Simulation summary

- SiO2(101) (α-cristobalite, single SiOH: 4.9 nm⁻²), C atom (in a molecule with no bond to the surface; bonded to 2 H, N and C; one of 8 alike) of intact adsorbed Hf(NEt2)4, coverage = 0.61/nm2: HSE06 ΔSCF on r2SCAN+rVV10 geometries (remark: not checked against measurements; at best metastable, as a reacted form is lower) core-level C 1s binding-energy shift (relative to C bonded to 2 H, N and C in gaseous Hf(NEt2)4, a mean over 8 such atoms) 0.34 eV
- bare Ta(110), C atom (in CH2O; bonded to 2 H and O, and to 2 Ta of the surface) of the adsorbed product of the step OMe* → H2C=O* + H* (earlier: OMe is adsorbed alone), coverage 0.81 per nm²: PBEsol ΔSCF on r2SCAN+rVV10 geometries (remark: not checked against measurements; the product may have lower forms) core-level C 1s binding-energy shift (relative to C bonded to 3 H and O in gaseous MeOH, after adding the adsorbate-free surface's work function) -2.24 eV
- (2×1)-reconstructed Si(100) surface with one Si–OH and one Si–H per dimer, all Si–OH on the same side of the row, C atom (bonded to 3 H and N; one of 6 alike) of intact adsorbed Al(NMe2)3, coverage = 0.85/nm2: HSE06 ΔSCF on r2SCAN+rVV10 geometries (remark: not checked against measurements; the surface is metastable, as it has a lower form; at best metastable, as a reacted form is lower) C 1s binding energy shift relative to C bonded to 3 H and N in gas-phase Al(NMe2)3 -1.31 eV
- N-incorporated SiO2 on 4H-SiC(11-20), C atom (bonded to 1 C at 1.65 Å and 3 Si at 1.92 to 1.94 Å; bonded to the added C; 3.8 Å into the 4H-SiC from the interface) at C on Si's site (charge 0; 3.7 Å into the 4H-SiC from the interface) in a stack: HSE06 ΔSCF (remark: atoms' shifts narrowly missed their lab check; one small model of the interface) shift in the carbon 1s core-electron binding energy from its mean inside the pristine 4H-SiC 0.70 eV
- bare Cu2O(111), C atom (in C13H17HfO; bonded to H, 2 C and Hf; one of 8 alike) of reacted Hf(MeCp)2Me(OMe) (split into C13H17HfO (on O) and CH3 (on Cu)), coverage 0.81 per nm²: r2SCAN ΔSCF on r2SCAN+rVV10 geometries (remark: not checked against measurements; another termination may be more stable; the surface is metastable, as it has a lower form; includes a rearrangement of the slab; other products may be lower) core-level C 1s binding-energy shift (relative to C bonded to H, 2 C and Hf in gaseous Hf(MeCp)2Me(OMe), a mean over 8 such atoms) 0.00 eV, initial-state part of the C 1s shift (relative to C bonded to H, 2 C and Hf in gaseous Hf(MeCp)2Me(OMe), a mean over 8 such atoms) 1.29 eV, final-state (screening) part of the C 1s shift (relative to C bonded to H, 2 C and Hf in gaseous Hf(MeCp)2Me(OMe), a mean over 8 such atoms) -1.29 eV
- clean Si0.5Ge0.5(100)-p(2×2) with buckled dimers, C atom (in CH3; bonded to 3 H, and to Si of the surface) of reacted GaMe3 (split into C2H6Ga (on Ge) and CH3 (on Si)), coverage = 0.82/nm2: r2SCAN ΔSCF on r2SCAN+rVV10 geometries (remark: not checked against measurements; one random arrangement of the alloy; other products may be lower) C 1s core-level shift relative to C bonded to 3 H and Ga in gas-phase GaMe3 -0.77 eV, ΔEIS(C 1s) vs. C bonded to 3 H and Ga in gaseous GaMe3 1.05 eV, screening contribution to the C 1s CLS relative to gas-phase trimethylgallium (C bonded to 3 H and Ga) -1.82 eV
- bare wurtzite ZnO(10-10), C atom (in C2H5; bonded to 2 H and C, and to Zn of the surface) of the adsorbed product of the step ZnEt2 → ZnEt* + Et*, coverage 0.75 per nm²: HSE06 ΔSCF on r2SCAN+rVV10 geometries (remark: not checked against measurements; the product may have lower forms) core-level C 1s binding-energy shift relative to C bonded to 2 H, C and Zn in gaseous ZnEt2 -1.30 eV
- bare 4H-SiC(11-20), C atom (bonded to 3 H and N; the higher in binding energy of 2 such) of intact adsorbed SiMe3(NMe2), coverage 0.93 per nm²: PBEsol ΔSCF on r2SCAN+rVV10 geometries (remark: not checked against measurements; at best metastable, as a reacted form is lower) ΔEB(C 1s) relative to C bound to one N and 3 H in gaseous (CH3)3SiN(CH3)2 0.07 eV
- Ru(0001), with a full layer of H in fcc hollows, C atom (in a molecule with no bond to the surface; bonded to 2 H, N and C; one of 2 alike) of intact adsorbed SiMe3(NEt2), coverage 0.99 per nm²: r2SCAN ΔSCF on r2SCAN+rVV10 geometries (remark: not checked against measurements; at best metastable, as a reacted form is lower) core-level C 1s binding-energy shift (relative to C bonded to 2 H, N and C in gaseous SiMe3(NEt2), after adding the adsorbate-free surface's work function) -1.32 eV, initial-state part of the C 1s shift (relative to C bonded to 2 H, N and C in gaseous SiMe3(NEt2), after adding the adsorbate-free surface's work function) 0.47 eV, final-state (screening) part of the C 1s shift (relative to C bonded to 2 H, N and C in gaseous SiMe3(NEt2), after adding the adsorbate-free surface's work function) -1.79 eV
- bare W(110), C atom (in C5H4; bonded to 2 C, and to 2 W of the surface) of the adsorbed product of the step C5H5* → C5H4* + H* (earlier: Cp is adsorbed alone), coverage 0.88 per nm²: RPBE ΔSCF on r2SCAN+rVV10 geometries (remark: not checked against measurements; the product may have lower forms) core-level C 1s binding-energy shift (relative to C bonded to H and 2 C in gaseous CpH, C-C 1.35 to 1.46 Å, after adding the adsorbate-free surface's work function) -1.51 eV
- bare AlN(10-10), C atom (in C4H10Al; bonded to 2 H, C and Al) of reacted AlEt3 (split into C4H10Al (on Al and N) and C2H5 (on Al)), coverage 1.08 per nm²: HSE06 ΔSCF on r2SCAN+rVV10 geometries (remark: not checked against measurements; other products may be lower) XPS chemical shift of C 1s with respect to C bound to 2 H, C and Al in gaseous triethylaluminium -0.35 eV
- bare, unpassivated NiSi(010) (space group No. 62, Pnma setting, b shortest), C atom (bonded to H and 2 C, and to Ni of the surface) of intact adsorbed Ru(EtCp)2, coverage = 0.44/nm2: r2SCAN ΔSCF on r2SCAN+rVV10 geometries (remark: not checked against measurements; the thin slab distorts; the surface is metastable, as it has a lower form; partly dissociated, with a bond stretched by over 18%) carbon 1s core-electron binding energy plus the adsorbate-free surface's work function, relative to C bonded to H, 2 C and Ru in gas-phase bis(ethylcyclopentadienyl)ruthenium(II) (1.43, 1.43 and 2.18 Å from its heavy neighbours) -0.99 eV, initial-state part of the C 1s shift (relative to C bonded to H, 2 C and Ru in gaseous Ru(EtCp)2, 1.43, 1.43 and 2.18 Å from its heavy neighbours, after adding the adsorbate-free surface's work function) 1.35 eV, final-state (screening) part of the C 1s shift (relative to C bonded to H, 2 C and Ru in gaseous Ru(EtCp)2, 1.43, 1.43 and 2.18 Å from its heavy neighbours, after adding the adsorbate-free surface's work function) -2.34 eV
- clean Mo(110), C atom (bonded to 3 H and C) of intact adsorbed Pt(MeCp)Me3, coverage = 0.89/nm2: PBEsol ΔSCF on r2SCAN+rVV10 geometries (remark: not checked against measurements; partly dissociated, with a bond stretched by over 18%) core-level C 1s binding-energy shift (relative to C bonded to 3 H and C in gaseous Pt(MeCp)Me3, after adding the adsorbate-free surface's work function) -1.11 eV
- monoclinic ZrO2(-111) hydroxylated to 4.5 bridged OH groups/nm², C atom (bonded to 3 H and C) of intact adsorbed MeCHO, coverage = 0.75/nm2: r2SCAN ΔSCF on r2SCAN+rVV10 geometries (remark: not checked against measurements; a bond of the surface opens) core-level C 1s binding-energy shift (relative to C bonded to 3 H and C in gaseous MeCHO) -1.58 eV, initial-state part of the C 1s shift (relative to C bonded to 3 H and C in gaseous MeCHO) -0.38 eV, final-state (screening) part of the C 1s shift (relative to C bonded to 3 H and C in gaseous MeCHO) -1.20 eV
- hydroxyl-covered monoclinic HfO2(-111) with OH densities of 2.3 nm⁻² (terminal) and 2.3 nm⁻² (bridging), C atom (bonded to 3 H and N; one of 8 alike) of intact adsorbed Zr(NMe2)4, coverage = 0.76/nm2: PBEsol ΔSCF on r2SCAN+rVV10 geometries (remark: not checked against measurements; at best metastable, as a reacted form is lower) shift in C 1s binding energy from C bonded to 3 H and N in gas-phase Zr(NMe2)4 (mean over 8 atoms) -0.83 eV
- chlorinated α-Al2O3(0001) surface with 5.1 nm⁻² terminal Cl and 5.1 nm⁻² bridging OH, C atom (in C2H5Zn; bonded to 3 H and C) of the adsorbed product of the step O-H* + ZnEt2 → O-ZnEt* + C2H6, coverage = 0.73/nm2: PBEsol ΔSCF on r2SCAN+rVV10 geometries (remark: not checked against measurements; the product may have lower forms) C 1s BE shift relative to C bonded to 3 H and C in isolated gas-phase DEZ -0.49 eV
- 0.25 ML O(fcc)/Ir(111)-(2×2), C atom (bonded to O and Co, and to Ir of the surface; one of 2 alike) of intact adsorbed dicobalt hexacarbonyl tert-butylacetylene, coverage = 0.98/nm2: r2SCAN ΔSCF on r2SCAN+rVV10 geometries (remark: not checked against measurements; at best metastable, as a reacted form is lower) core-level C 1s binding-energy shift (relative to C bonded to O and Co in gaseous CCTBA, a mean over 6 such atoms, after adding the adsorbate-free surface's work function) -1.83 eV, initial-state part of the C 1s shift (relative to C bonded to O and Co in gaseous CCTBA, a mean over 6 such atoms, after adding the adsorbate-free surface's work function) 0.87 eV, final-state (screening) part of the C 1s shift (relative to C bonded to O and Co in gaseous CCTBA, a mean over 6 such atoms, after adding the adsorbate-free surface's work function) -2.70 eV
- β-Si3N4(0001) surface with 6.0 NH2 and 6.0 NH groups per nm², C atom (in a molecule with no bond to the surface; bonded to 3 H and C; one of 6 alike) of intact adsorbed 2,2,6,6-tetramethyl-3,5-heptanedione (enol), coverage = 0.67/nm2: PBEsol ΔSCF on r2SCAN+rVV10 geometries (remark: not checked against measurements) core-level C 1s binding-energy shift (relative to C bonded to 3 H and C in gaseous Hthd, a mean over 6 such atoms) -1.22 eV
- bare cubic TaN(100), distorted, C atom (bonded to H and 2 C, and to Ta of the surface; C-C 1.44 to 1.52 Å, C-surface Ta 2.37 Å; one of 4 alike) of intact adsorbed aniline, coverage 0.65 per nm²: RPBE ΔSCF on r2SCAN+rVV10 geometries (remark: not checked against measurements; the thin slab distorts; the surface is metastable, as it has a lower form; the slab is probably too thin, so it may be 0.4 eV off) core-level C 1s binding-energy shift (relative to C bonded to H and 2 C in gaseous aniline, a mean over 4 such atoms, after adding the adsorbate-free surface's work function) -2.32 eV
- clean Ti(0001), C atom (bonded to 6 Ti of the surface) of reacted Mo(CO)6 (split into C4MoO4 (on Ti), C (on Ti), O (on Ti) and CO (on Ti)), coverage = 0.84/nm2: RPBE ΔSCF on r2SCAN+rVV10 geometries (remark: not checked against measurements; other products may be lower) C 1s core-level shift (work function of the adsorbate-free surface added) with respect to C bound to O and Mo in gaseous molybdenum hexacarbonyl -6.72 eV
- clean (100) surface of TiN, C atom (in C6H14N; bonded to H, N and 2 C; one of 2 alike) of the adsorbed product of the step SiH3(NiPr2) → SiH3* + NiPr2*, coverage = 0.86/nm2: PBEsol ΔSCF on r2SCAN+rVV10 geometries (remark: not checked against measurements; the product may have lower forms; the hole is probably overscreened in this small cell) core-level C 1s binding-energy shift (relative to C bonded to H, N and 2 C in gaseous SiH3(NiPr2), after adding the adsorbate-free surface's work function) -2.23 eV
- clean Cu(111), C atom (bonded to 2 H, O and C; one of 4 alike) of intact adsorbed Si(OEt)4, coverage = 0.67/nm2: r2SCAN ΔSCF on r2SCAN+rVV10 geometries (remark: not checked against measurements) core-level C 1s binding-energy shift (relative to C bonded to 2 H, O and C in gaseous Si(OEt)4, after adding the adsorbate-free surface's work function) -0.43 eV, initial-state part of the C 1s shift (relative to C bonded to 2 H, O and C in gaseous Si(OEt)4, after adding the adsorbate-free surface's work function) 1.63 eV, final-state (screening) part of the C 1s shift (relative to C bonded to 2 H, O and C in gaseous Si(OEt)4, after adding the adsorbate-free surface's work function) -2.06 eV
- hydroxylated anatase TiO2(001) surface (4.7 terminal OH/nm²), C atom (in C4H8O; bonded to H, O and C, and to O of the surface) of reacted butanal (turned into C4H9O2 (with OH from the slab, on Ti)), coverage = 0.78/nm2: HSE06 ΔSCF on r2SCAN+rVV10 geometries (remark: not checked against measurements; the real surface's full reconstruction is left out; other products may be lower) core-level C 1s binding-energy shift (relative to C bonded to H, O and C in gaseous butanal) -0.42 eV
- bare hexagonal La2O3(0001), C atom (bonded to 3 H and Si; one of 6 alike) of intact adsorbed SiMe3(NHSiMe3), coverage 0.83 per nm²: PBEsol ΔSCF on r2SCAN+rVV10 geometries (remark: not checked against measurements; a little less sure, as it converged slowly) core-level C 1s binding-energy shift (relative to C bonded to 3 H and Si in gaseous SiMe3(NHSiMe3)) -0.50 eV